With DFT (r2SCAN), we obtain for ordered Hf0.75Ti0.25Sb0.5P0.5 [P3m1, #156] a permittivity at 633 nm (ε1) of 4.6 and a permittivity at 633 nm (ε2) of 15.

Calculations on SrYPt2 [Pmn21] with DFT (r2SCAN) yield a wavelength (dip in reflectance) of 510 nm and a reflectance (dip in reflectance) of 42 %.

With DFT (r2SCAN), we obtain for CoNb2S4 [Pnnm, #58] a field gradient Vzz (Co) of 4.02 ×10²¹ V/m², a field gradient's asymmetry (Co) of 0.19, a quadrupole coupling size (Co) of 40.8 MHz, a highest NQR line (Co) of 8.72 MHz, a field gradient Vzz (Nb) of -3.36 ×10²¹ V/m² and a field gradient's asymmetry (Nb) of 0.11.

With DFT (r2SCAN), we obtain for MgRhSn4 [I4/mcm] a unscreened plasma energy of free electrons of 4.41 eV, a least unscreened plasma energy over polarisations of 3.42 eV, a lowest plasmon of 14.04 eV, a plasmonic quality −ε1/ε2 at 633 nm of 0.14, a sunlight absorbed by an opaque piece of 36 % and a daylight through a 10 nm film of 17 %.

Calculations on MgAuGe [F-43m] with DFT (r2SCAN) yield a nearest neighbours (Au–Ge) of 2.68 Å and a nearest neighbours (Mg–Au) of 2.68 Å.

Calculations on La4Pd12Pt [Im-3m, #229] with DFT (r2SCAN) yield a nearest neighbours (Pd–Pt) of 2.62 Å, a nearest neighbours (Pd–Pd) of 2.75 Å and a nearest neighbours (La–Pd) of 3.05 Å.

Calculations on the 119Sn Mössbauer resonance in PSn5Y8 [I-4, #82] with DFT (r2SCAN) yield a mean isomer shift against CaSnO3 or SnO2 of 1.83 mm/s.

Calculations on AuScY [Pnma, #62] with DFT (r2SCAN) yield a volume of 23.8 Å³/atom.